DFT results

r2SCAN+rVV10 gives RuIr2 (space group P-3m1) a density of states within about 0.2 eV of the Fermi level of 0.856 states/eV per atom and a mean Fermi velocity of 6.769 10⁵ m/s.